Formula & Case & Method & Remark & κph at room temperature for a 20 nm phonon-boundary scattering length [W/(m·K)] & κph at room temperature for a 100 nm phonon-boundary scattering length [W/(m·K)] & κph at room temperature for a 1000 nm phonon-boundary scattering length [W/(m·K)] \\
\hline
zinc-blende silicon carbide & hafnium replacing carbon, neutral, off-site Hf, vacancy–interstitial-like, defect concentration 1×10²⁰ cm⁻³ & r2SCAN + T-matrix and Boltzmann transport & this method missed its lab check; may not be converged in the phonon mesh & 24.7 & 45.4 & 63.7 \\